First-principles data

RPBE gives CoSi (space group No. 225) a total DOS at the Fermi energy of 0.666 states/eV per atom and a mean Fermi velocity ⟨v_F⟩ of 4.722 10⁵ m/s.
PBE gives Ca2TiNbO6 (space group P4/mmm) a total DOS at the Fermi energy of 0.208 states/eV per atom.
PBE+SOC predicts that ordered Zr0.5Hf0.5Cu (space group No. 51) (remark: doubtful: the k-mesh, or the interpolation on it, may be too coarse) has a total DOS at the Fermi energy of 0.942 states/eV per atom.
PBEsol gives Fe3NiN (space group No. 221) ([110] axis strained uniaxially by +0.75%) (remark: doubtful) a total DOS at the Fermi energy of 1.057 states/eV per atom.
r²SCAN predicts that AlB2-type MgB2 ([1-100] axis strained uniaxially by +1.5%) has a total DOS at the Fermi energy of 0.220 states/eV per atom, a mean Fermi velocity ⟨v_F⟩ of 8.771 10⁵ m/s, a strain energy of 2.727 meV/atom and a uniaxial stress σ (positive in tension) of 6.408 GPa.
PBEsol predicts that TlBPAs (space group No. 160) (-1% (11-20) biaxial strain) has a total DOS at the Fermi energy of 0.141 states/eV per atom, a strain energy of 1.707 meV/atom and a mean biaxial stress (tension positive) of -1.458 GPa.
r2SCAN+rVV10 gives MgSiN2 (space group No. 187) a total DOS at the Fermi energy of 0.610 states/eV per atom and a mean Fermi velocity ⟨v_F⟩ of 1.667 10⁵ m/s.
PBE gives Ge (space group No. 225) a total DOS at the Fermi energy of 0.474 states/eV per atom, a mean Fermi velocity ⟨v_F⟩ of 15.40 10⁵ m/s, a c11 of 58.57 GPa, a c12 of 62.94 GPa and a c44 of 15.74 GPa.
PBE predicts that CoSb6Te2 (space group No. 189) (pressure: 4 GPa) (remark: doubtful) has a total DOS at the Fermi energy of 0.630 states/eV per atom.
LDA gives Sn4Ge3C (space group No. 215) a total DOS at the Fermi energy of 0.093 states/eV per atom.
PBE gives Mo2CoCu (space group Pmm2) (at 8 GPa) a total DOS at the Fermi energy of 0.872 states/eV per atom and a mean Fermi velocity ⟨v_F⟩ of 3.175 10⁵ m/s.
PBE predicts that ordered Sn0.875Ge0.125 (space group No. 215) has a total DOS at the Fermi energy of 0.085 states/eV per atom.
PBEsol+D3 predicts that LaAgO2 (space group No. 187) (-4.5% (0001) biaxial strain) has a total DOS at the Fermi energy of 0.028 states/eV per atom.
WC gives YGa2 (space group No. 191) a total DOS at the Fermi energy of 0.410 states/eV per atom and a mean Fermi velocity ⟨v_F⟩ of 6.561 10⁵ m/s.
WC gives PtPd2GaAl2 (space group No. 65) a total DOS at the Fermi energy of 0.317 states/eV per atom.
r²SCAN gives ordered Hf0.5Ti0.5N (space group No. 164) a total DOS at the Fermi energy of 0.365 states/eV per atom and a mean Fermi velocity ⟨v_F⟩ of 4.362 10⁵ m/s.
PBE+D3(BJ) gives ZrCl3 (space group No. 162) a total DOS at the Fermi energy of 0.898 states/eV per atom.
rSCAN predicts that TiNbS4 (space group No. 65) has a total DOS at the Fermi energy of 0.492 states/eV per atom.
RPBE gives CsCl-type MnPd (remark: not the ground state) a total DOS at the Fermi energy of 0.556 states/eV per atom, a spin polarization P close to the Fermi level of -50.24 % and a maximum spin magnetic moment on a single atom of 3.989 μB. In the lab, MnPd (CuAuI type, P4/mmm) shows an ordered moment of 4.4 μB (for Mn, 298 K, neutron diffraction).
PBE predicts that GeInGaSe4 (space group No. 119) has a total DOS at the Fermi energy of 0.339 states/eV per atom.
LDA (VWN) gives PtSeTe (space group No. 156) a total DOS at the Fermi energy of 0.359 states/eV per atom.
PBE predicts that PtNi4Zn5 (space group No. 12) ([100] axis strained uniaxially by +1.5%) (remark: doubtful) has a total DOS at the Fermi energy of 0.282 states/eV per atom.
PBEsol predicts that ZrVH4 (space group No. 12) (same cell size and shape as ZrTiH4) has a total DOS at the Fermi energy of 0.484 states/eV per atom, a spin polarization P close to the Fermi level of 27.51 % and a maximum spin magnetic moment on a single atom of 0.858 μB.
PBE+D3(BJ) gives SnReS2Se2 (space group No. 156) a total DOS at the Fermi energy of 0.486 states/eV per atom.